DFT results

crystal, space group, functional, result
La₂UO₆, #71, DFT (r2SCAN), main component Vzz of the EFG tensor at La -3.34 ×10²¹ V/m²; EFG asymmetry (La) 0.79; magnitude of the La quadrupole coupling constant 16.6 MHz; highest ν_NQR(La) 3.32 MHz; main component Vzz of the EFG tensor at U -17.0 ×10²¹ V/m²; EFG asymmetry (U) 0.72
C15H11FN2O3S, P-1, r2SCAN+rVV10, main component Vzz of the EFG tensor at S 7.85 ×10²¹ V/m²; EFG asymmetry (S) 0.06; magnitude of the S quadrupole coupling constant 13.2 MHz; highest ν_NQR(S) 6.59 MHz; main component Vzz of the EFG tensor at F 27.2 ×10²¹ V/m²; EFG asymmetry (F) 0.20
pyrochlore calcium pyroantimonate, -, DFT (r2SCAN), main component Vzz of the EFG tensor at Ca -8.69 ×10²¹ V/m²; EFG asymmetry (Ca) 0.00; magnitude of the Ca quadrupole coupling constant 8.57 MHz; highest ν_NQR(Ca) 1.84 MHz; main component Vzz of the EFG tensor at Sb -0.99 ×10²¹ V/m²; EFG asymmetry (Sb) 0.00
Cs₂CuCrS₄, #15, r2SCAN+rVV10, main component Vzz of the EFG tensor at Cs 6.09 ×10²¹ V/m²; EFG asymmetry (Cs) 0.64; magnitude of the Cs quadrupole coupling constant 0.505 MHz; highest ν_NQR(Cs) 0.104 MHz; main component Vzz of the EFG tensor at Cu 0.83 ×10²¹ V/m²; EFG asymmetry (Cu) 0.75
Li₃Tl₃MgBr₈, #166, r2SCAN+rVV10, main component Vzz of the EFG tensor at Li 0.012 ×10²¹ V/m²; EFG asymmetry (Li) 0.81; magnitude of the Li quadrupole coupling constant 0.011 MHz; highest ν_NQR(Li) 0.006 MHz; main component Vzz of the EFG tensor at Tl -9.73 ×10²¹ V/m²; EFG asymmetry (Tl) 0.08
Ba₃MnSb₂O₉, #15, r2SCAN+U, main component Vzz of the EFG tensor at Mn -0.38 ×10²¹ V/m²; EFG asymmetry (Mn) 0.82; magnitude of the Mn quadrupole coupling constant 3.02 MHz; highest ν_NQR(Mn) 0.824 MHz; main component Vzz of the EFG tensor at Sb 2.11 ×10²¹ V/m²; EFG asymmetry (Sb) 0.43
YPd₂Al, #194, DFT (r2SCAN), main component Vzz of the EFG tensor at Y -5.75 ×10²¹ V/m²; EFG asymmetry (Y) 0.00; main component Vzz of the EFG tensor at Al 3.28 ×10²¹ V/m²; EFG asymmetry (Al) 0.00; magnitude of the Al quadrupole coupling constant 11.6 MHz; highest ν_NQR(Al) 3.49 MHz
MnSnTeO₆, #150, r2SCAN+U, main component Vzz of the EFG tensor at Mn -1.13 ×10²¹ V/m²; EFG asymmetry (Mn) 0.13; magnitude of the Mn quadrupole coupling constant 9.01 MHz; highest ν_NQR(Mn) 2.70 MHz; main component Vzz of the EFG tensor at Sn -3.15 ×10²¹ V/m²; EFG asymmetry (Sn) 0.16